Calculated properties

HSE06 run on CuZn2GaS4 in I-4 finished: calculated minimum direct band gap = 2.52 eV
r²SCAN run on (101) Hf10MnSb5 surface in I422 finished: E_surf = 1.6 J/m²
r²SCAN run on KSr9Ti6V4N20 in P1 finished: calculated VBM–CBM gap = 0.2 eV
r²SCAN run on MgHfZn2 in P3m1 finished: density = 8.06 g/cm3, formation energy ΔE_cp relative to the most competing phases = 86 meV atom⁻¹, E_coh per atom = 2.88 eV/atom, DOS(E_F) = 0.40 per eV per atom
r²SCAN+rVV10 run on Cu2HgRuSe4 in P2_1/m finished: V/N = 20 Å3/atom
r²SCAN run on ScRu3Au in Cm finished: E_f = 0.0 eV/atom
r²SCAN run on SrTaO3(SO4) in R-3m finished: V/N = 13 Å3/atom
PBEsol run on TiCrCuAl in F-43m finished: incompressibility = 154 GPa
r²SCAN run on Cs4TeS5 in P2_1/m finished: density = 3.02 g/cm3, formation energy ΔE_cp relative to the most competing phases = 57 meV atom⁻¹, E_coh per atom = 2.91 eV/atom
r²SCAN+rVV10 run on Ag2ZnCoS3 in P6_3/mmc finished: density = 6.10 g/cm3, formation energy ΔE_cp relative to the most competing phases = 349 meV atom⁻¹, E_coh per atom = 3.34 eV/atom, DOS(E_F) = 0.25 per eV per atom
PBEsol against the same mixture relaxed again run on NiTh4N4 in I4/mmm, compare: mixture finished: formation energy with respect to competing phases (PBEsol) = 11 meV atom⁻¹
HSE06 run on Sc2MoN3 in C222 finished: calculated VBM–CBM gap = 1.1 eV
r²SCAN run on CuFeO(AsO4) in C2/c finished: V/N = 11 Å3/atom
r²SCAN+rVV10 run on CoGaSb2 in Pm finished: E_f = -0.1 eV/atom
r²SCAN run on ScZr3Cr8Al6C6 in Cm finished: V/N = 13 Å3/atom
r²SCAN run on CaNiAu5As3 in Pm finished: total magnetic moment per atom = 0.0 μB per atom